Calculations on Zn2CaK2Te4 (C2/m) with PBEsol yield a lowest zone-center optical phonon frequency (negative if imaginary) of 44.03 cm⁻¹.